compound & space group & case & functional & remark & result & lab value \\
\hline
TlInAs2 & P4/mmm & - & DFT (PBEsol) & - & density of states within about 0.2 eV of the Fermi energy 0.402 states/eV per atom; avg. Fermi velocity v$_F$ 7.934 10⁵ m/s & - \\
ordered InGa$_{0.5}$Al$_{0.5}$O$_3$ & P$\bar{6}$m2, hexagonal & ε$_{biax}$ = -2.25% in the (0001) plane, all other strains zero & DFT (PBEsol) & - & energy relative to the unstrained structure 18.04 meV atom⁻¹; mean in-plane normal stress in the tension-positive convention -11.32 GPa & - \\
MnGaSe$_2$Br & P2/m, monoclinic & - & DFT (PBEsol) & not the ground state & average of the 6 shortest interatomic distances from the Mn site 2.665 Å & - \\
B2 MnPd & Pm-3m & - & RPBE & not the ground state & magnetic moment 2.2 μ_B/atom & - \\
ordered GaP$_{0.5}$As$_{0.5}$ & Cm, monoclinic & - & DFT (PBE) & doubtful & one-third of the trace of the high-frequency dielectric tensor 12.64; orientationally averaged refractive index in the long-wavelength limit 3.556 & - \\
Cu$_2$GaScO$_4$ & P$\bar{3}$m1, trigonal & - & DFT (PBEsol) & - & bulk elastic modulus 154 GPa & - \\
WSiGe$_2$ & P$\bar{4}$m2, tetragonal & - & DFT (r2SCAN) & - & density of states within about 0.2 eV of the Fermi energy 0.943 states/eV per atom; avg. Fermi velocity v$_F$ 3.138 10⁵ m/s & - \\
anatase TiO$_2$ & I4$_1$/amd, tetragonal & -1.6% equibiaxial strain in (100) & mBJ & - & hole eff. mass (directional harmonic avg.) 1.817 m0 & unstrained TiO2 (anatase, I41/amd): hole mass = 0.8 m_e \\
RuIrGeSi & P2$_1$, monoclinic & - & PET-OMat-S (machine-learned potential) & without LO-TO splitting & maximum zone-center phonon frequency (no LO-TO splitting) 419 1/cm & - \\
CrTiHfN3 & P3m1 & +2.4% uniaxial strain along [0001], other dimensions held & DFT (PBEsol) & - & density of states within about 0.4 eV of the Fermi energy 0.353 states/eV per atom; highest spin moment of any atom 2.182 μ_B; energy relative to the unstrained structure 6.870 meV atom⁻¹; uniaxial stress (+ tensile, − compressive) 9.649 GPa & - \\
Na$_2$GeO$_3$ & Cmc2$_1$, orthorhombic & - & HSE06@PBE & - & calculated energy gap 4.9 eV & - \\
InBGaAl$_2$N$_5$ & R3m, rhombohedral & - & PET-OMAD-S (machine-learned potential) & - & elastic stiffness c11 181.2 GPa; elastic stiffness c12 254.6 GPa; elastic stiffness c13 92.99 GPa; elastic stiffness c33 455.1 GPa; elastic stiffness c44 65.25 GPa & - \\